Crystal; Symmetry; Functional; Average volume per atom [Å^3/atom]
Pr2CrIr5C2; P4/mbm; PBE; 15